DFT results

Q: What does r²SCAN give for rhombohedral SrCaNF (#160)?
A: The gap slope with pressure is 54.9 meV/GPa, the theoretical gap slope with log volume is -3.44 eV, the theoretical least direct gap slope with log volume is -3.61 eV and the hydrostatic bulk modulus is 62.7 GPa.

Task: estimate the r2SCAN+U result for orthorhombic rubidium manganate (Rb2MnO4) (#62).
Answer: gap slope with pressure -20.2 meV/GPa, theoretical gap slope with log volume 0.57 eV, theoretical least direct gap slope with log volume 0.57 eV, log moment slope with log volume 0.10 and hydrostatic bulk modulus 28.1 GPa

Task: estimate the r2SCAN+rVV10 result for triclinic C16H8Cl2N6NiO4 (#2).
Answer: gap slope with pressure -122 meV/GPa, theoretical gap slope with log volume 2.68 eV, theoretical least direct gap slope with log volume 2.45 eV, log moment slope with log volume -0.01 and hydrostatic bulk modulus 22.0 GPa

Task: estimate the r2SCAN+rVV10 result for TaTe2Br6 (P-1).
Answer: gap slope with pressure -130 meV/GPa, theoretical gap slope with log volume 1.70 eV, theoretical least direct gap slope with log volume 1.82 eV and hydrostatic bulk modulus 13.1 GPa

Task: estimate the r²SCAN result for triclinic Na4ZnP6O18·6H2O (#2).
Answer: gap slope with pressure 61.9 meV/GPa, theoretical gap slope with log volume -1.97 eV, theoretical least direct gap slope with log volume -1.92 eV and hydrostatic bulk modulus 31.8 GPa

Task: estimate the r²SCAN result for rock salt calcium sulfide.
Answer: gap slope with pressure -37.1 meV/GPa, theoretical gap slope with log volume 2.28 eV, theoretical least direct gap slope with log volume 1.56 eV and hydrostatic bulk modulus 61.4 GPa
In experiments on CaS (Fm-3m), the bulk modulus is 64 GPa.

Task: estimate the r²SCAN result for rhombohedral Mg2Sc3VS8 (#166).
Answer: gap slope with pressure -21.3 meV/GPa, theoretical gap slope with log volume 1.65 eV, theoretical least direct gap slope with log volume 1.15 eV, log moment slope with log volume 0.19 and hydrostatic bulk modulus 77.4 GPa

Task: estimate the r²SCAN result for Ba3CaGe2O6 (P-3m1).
Answer: gap slope with pressure 3.9 meV/GPa, theoretical gap slope with log volume -0.29 eV, theoretical least direct gap slope with log volume -0.23 eV and hydrostatic bulk modulus 74.0 GPa

Q: What does r2SCAN+rVV10 give for tetragonal AgPbOBr (#129)?
A: The gap slope with pressure is -1.8 meV/GPa, the theoretical gap slope with log volume is 0.03 eV, the theoretical least direct gap slope with log volume is 0.03 eV and the hydrostatic bulk modulus is 16.3 GPa.

Task: estimate the r2SCAN+rVV10 result for C16H16CdO10S (C2).
Answer: gap slope with pressure -54.9 meV/GPa, theoretical gap slope with log volume 0.99 eV, theoretical least direct gap slope with log volume 1.02 eV and hydrostatic bulk modulus 18.1 GPa

Q: What does r²SCAN give for rhombohedral MgIn2SnO6 (#146)?
A: The gap slope with pressure is 37.5 meV/GPa, the theoretical gap slope with log volume is -6.05 eV, the theoretical least direct gap slope with log volume is -6.07 eV and the hydrostatic bulk modulus is 161 GPa.

Task: estimate the r²SCAN result for trigonal SrAlSnH (#156).
Answer: gap slope with pressure 11.3 meV/GPa, theoretical gap slope with log volume -0.47 eV, theoretical least direct gap slope with log volume 0.25 eV and hydrostatic bulk modulus 41.7 GPa

Q: What does r2SCAN+U give for monoclinic YCoFeO5 (#14)?
A: The gap slope with pressure is -19.2 meV/GPa, the theoretical gap slope with log volume is 3.49 eV, the theoretical least direct gap slope with log volume is 3.48 eV, the log moment slope with log volume is 0.32 and the hydrostatic bulk modulus is 182 GPa.

Task: estimate the r2SCAN+rVV10 result for rhombohedral IrTe6Cl3 (#167).
Answer: gap slope with pressure -79.0 meV/GPa, theoretical gap slope with log volume 1.98 eV and hydrostatic bulk modulus 25.1 GPa

Task: estimate the r²SCAN result for Co2CrS4 (Imma).
Answer: gap slope with pressure -37.4 meV/GPa, theoretical gap slope with log volume 3.69 eV, theoretical least direct gap slope with log volume 3.46 eV, log moment slope with log volume 0.56 and hydrostatic bulk modulus 98.6 GPa

Task: estimate the r2SCAN+U result for orthorhombic Ba2VO4 (#62).
Answer: gap slope with pressure 2.2 meV/GPa, theoretical gap slope with log volume -0.14 eV, theoretical least direct gap slope with log volume -0.19 eV, log moment slope with log volume 0.10 and hydrostatic bulk modulus 62.7 GPa

Q: What does r2SCAN+rVV10 give for rhombohedral RbCeS2 (#166)?
A: The gap slope with pressure is -103 meV/GPa, the theoretical gap slope with log volume is 4.41 eV, the theoretical least direct gap slope with log volume is 4.35 eV, the log moment slope with log volume is 0.08 and the hydrostatic bulk modulus is 42.6 GPa.

Task: estimate the r²SCAN result for BaZnV2O7 (P21/c).
Answer: gap slope with pressure -19.5 meV/GPa, theoretical gap slope with log volume 0.92 eV, theoretical least direct gap slope with log volume 0.62 eV and hydrostatic bulk modulus 47.3 GPa

Task: estimate the r2SCAN+rVV10 result for tetragonal KMgBi (#129).
Answer: gap slope with pressure 136 meV/GPa, theoretical gap slope with log volume -3.21 eV, theoretical least direct gap slope with log volume -3.33 eV and hydrostatic bulk modulus 23.6 GPa

Q: What does r2SCAN+rVV10 give for triclinic C14H20CoN10O8 (#2)?
A: The gap slope with pressure is -31.7 meV/GPa, the theoretical gap slope with log volume is 0.83 eV, the theoretical least direct gap slope with log volume is 0.74 eV, the log moment slope with log volume is -0.02 and the hydrostatic bulk modulus is 26.2 GPa.

Task: estimate the r²SCAN result for rhombohedral scandium(III) sulfide (Sc2S3) (#167).
Answer: gap slope with pressure -11.8 meV/GPa, theoretical gap slope with log volume 1.04 eV, theoretical least direct gap slope with log volume 0.88 eV and hydrostatic bulk modulus 87.9 GPa

Q: What does r2SCAN+rVV10 give for triclinic C11H15BF2 (#2)?
A: The gap slope with pressure is -135 meV/GPa, the theoretical gap slope with log volume is 1.66 eV, the theoretical least direct gap slope with log volume is 1.17 eV and the hydrostatic bulk modulus is 12.3 GPa.

Task: estimate the r2SCAN+rVV10 result for orthorhombic ordered Hg0.75Cd0.25S (#31).
Answer: gap slope with pressure 25.6 meV/GPa, theoretical gap slope with log volume -1.58 eV, theoretical least direct gap slope with log volume -1.58 eV and hydrostatic bulk modulus 61.9 GPa

Task: estimate the r²SCAN result for cubic AuAsF6 (#206).
Answer: gap slope with pressure -43.0 meV/GPa, theoretical gap slope with log volume 1.75 eV, theoretical least direct gap slope with log volume 1.75 eV and hydrostatic bulk modulus 40.8 GPa